[HSE06] CrThS₃ [Pnma], (100) facet, terminated by 2 S over Th and S, from the bulk band edges: EA = 3.1 eV
[r2SCAN+rVV10 with HSE06 band edges] SrSn₂Cl₆·5H₂O [C2/c], O-site N (N_O), 8f site at (0.18, 0.07, 0.32): 0–0 transition energy for electron capture starting from charge state 0 = 3.55 eV, reorganization energy for electron capture by the q = 0 defect = 1.39 eV, mean phonon energy ħω for electron capture at q = 0 = 44 meV, classical electron capture barrier for charge state 0 = 0.84 eV, emission peak energy for radiative electron capture in charge state 0 = 2.16 eV, spectral width of the emission at T = 300 K (e⁻ capture, initial q = 0) = 0.70 eV
[r2SCAN with HSE06 band edges] olivine Mg₂SiO₄, O-site F (F_O), defect on 8d at 0.16, 0.53, 0.28, under the growth conditions where it forms most easily: midgap formation energy = 0.51 eV
[r2SCAN+U] Ba₂YFe₃O₈ [P4/mmm], (103) facet, terminated by half a plane of O over O and O, from the bulk band edges: EA = 3.2 eV
[r2SCAN] CsReO4 [Pnma], (101) surface, ending in O over Cs: energy of filled surface states above the top of the valence band = 0.30 eV, scalar surface stress ½ Tr f (positive if tensile) = 0.0 N/m
[r2SCAN] Mg4P6N12Se [I-43m], (110) surface, ending in half a plane of P over 2 N, from the bulk band edges: IP = 7.1 eV
[r2SCAN+rVV10] HfSiTe [P4/nmm], (001) facet, terminated by Te over Hf: surface energy = 0.2 J/m^2
[r2SCAN with HSE06 band edges] cubic Y₂O₃, Ag in an interstitial position (Agᵢ): number of unpaired electrons (q = +3) = 2, number of unpaired electrons (q = +2) = 1, number of unpaired electrons (q = +1) = 0.00, number of unpaired electrons (q = 0) = 1, number of unpaired electrons (q = -1) = 0.00
[HSE06] GeₓSn₁₋ₓS (x = 0.625) [Pnma], random-alloy phase: theoretical band-gap energy (incl. SOC) = 1.54 eV, theoretical Eg (direct) = 1.84 eV, theoretical Eg bowing factor = 0.34 eV
[r2SCAN with HSE06 band edges] LaVO4 [P21/c], Mg on La's site: number of unpaired electrons (q = +3) = 0.00, number of unpaired electrons (q = +2) = 1, number of unpaired electrons (q = +1) = 0.00, number of unpaired electrons (q = -1) = 0.00
[r2SCAN] ScGa₂ [Imma], (011) facet, terminated by Ga over ScGa: surface energy = 1.2 J/m^2
[r2SCAN+rVV10 with HSE06 band edges] Au₂(SeO₃)₂(SeO₄) [Cmc2₁], interstitial O (Oᵢ): number of unpaired electrons (q = +1) = 1, number of unpaired electrons (q = 0) = 0.00
[r2SCAN] BaSi2O4(OH)2·2H2O [P21/c], (001) surface, ending in H (out of O3H) over O (out of SiOH), H, SiH (out of SiOH), H, 3 O (out of O3H) and BaO: surface energy = 0.8 J/m^2
[r2SCAN] PbTi₂O₆ [C2/m], (001) facet, terminated by O over Pb, from the bulk band edges: EA = 5.9 eV
[r2SCAN] monoclinic HfO₂, defect pair of F in an interstitial position and Hf-site Zr (Fᵢ–Zr_Hf) (remark: Zr_Hf–F_i(+1) can rearrange into a lower defect; the host may rearrange around Zr_Hf–F_i(0); Zr_Hf–F_i can rearrange into a lower defect): E(+/0) - E_VBM = -0.10 eV
[HSE06] RbCuCl3 [C2/c], (001) surface, ending in Cl over Cu, from the bulk band edges: EA = 5.7 eV
[r2SCAN] TiW3 [Fm-3m], (110) surface, ending in TiW3 over TiW3: work function Φ = 4.8 eV
[r2SCAN with HSE06 band edges] CuBSe₂ [Pna2₁], B-site Si (Si_B), at the defect's most favorable μ limit: midgap formation energy = 1.88 eV
[r2SCAN on a learned potential's paths] BiZn₂O₂(PO₄) [Pnma], Zn vacancy hopping, ion charge: 2, path: the easiest: migration energy barrier = 1.14 eV
[r2SCAN with HSE06 band edges] CaGeSiO5 [C2/c], F on O's site, site 4e at 0 0.07 0.25: number of unpaired electrons (q = +1) = 0.00, number of unpaired electrons (q = 0) = 1, number of unpaired electrons (q = -1) = 0.00
[r2SCAN with HSE06 band edges] Be4Te3Se [P-4m2]: p-type doping limit above the VBM = -0.72 eV, n-type doping limit (E_CBM − EF) = 0.57 eV
[r2SCAN] orthorhombic LaS₂: formation enthalpy = -2.1 eV per atom [observed: LaS2 (phase not stated): formation enthalpy = -148.3 kcal/mol (298 K)]
[DD-RSH-CAM] Te2O3F2 [P-1], F vacancy, site 2i at 0.39 0.8 0.52 (remark: further charges may be stable): E(+/-) - E_VBM = 3.74 eV, E_CBM - E(+/-) = 2.10 eV
[r2SCAN with HSE06 band edges] RbZn(HSeO3)2Cl [P2/c], O vacancy, site 4g at 0.03 0.22 0.93, in the growth that favours it most (remark: further charges may be stable): midgap formation energy = 1.57 eV